| formula | case | functional | remark | result |
|---|---|---|---|---|
| Ta28.57O71.43 glass | Se_O, site average | HSE06 hybrid DFT | this method missed its lab check; a learned potential made the glass | +1 → +2 charge transition level above the valence band top, atoms fixed in the relaxed structure of charge state +1 0.75 eV; vertical charge transition level below the CBM, charge +1 to +2 4.14 eV; +1 → 0 charge transition level above the valence band top, atoms fixed in the relaxed structure of charge state +1 3.60 eV; vertical charge transition level below the CBM, charge +1 to 0 1.29 eV; 0 → +1 charge transition level above the valence band top, atoms fixed in the relaxed structure of charge state 0 1.00 eV; vertical charge transition level below the CBM, charge 0 to +1 3.89 eV |
| Ge49In19Te32 glass | - | r2SCAN+rVV10 | a learned potential made the glass | harmonic specific heat at 100 K 0.190 J g⁻¹ K⁻¹; harmonic specific heat at 150 K 0.219 J g⁻¹ K⁻¹; harmonic specific heat at 200 K 0.233 J g⁻¹ K⁻¹; harmonic specific heat at 250 K 0.240 J g⁻¹ K⁻¹; harmonic specific heat at 300 K 0.244 J g⁻¹ K⁻¹; harmonic specific heat at 400 K 0.248 J g⁻¹ K⁻¹ |
| 47.1In2O3-52.9ZnO glass (mol%) | - | r2SCAN+rVV10 | a learned potential made the glass | mass density ρm 6.55 g/cm^3 |
| 63SnO2-37ZnO glass (mol%) | - | r2SCAN+rVV10 | a learned potential made the glass; this method failed its lab check; its conductivities tend to be low | vibrational thermal conductivity at 100 K in the Allen–Feldman model 0.442 W/mK; vibrational thermal conductivity at 150 K in the Allen–Feldman model 0.586 W/mK; vibrational thermal conductivity at 200 K in the Allen–Feldman model 0.686 W/mK; vibrational thermal conductivity at 250 K in the Allen–Feldman model 0.756 W/mK; vibrational thermal conductivity at 400 K in the Allen–Feldman model 0.864 W/mK; vibrational thermal conductivity at 500 K in the Allen–Feldman model 0.896 W/mK |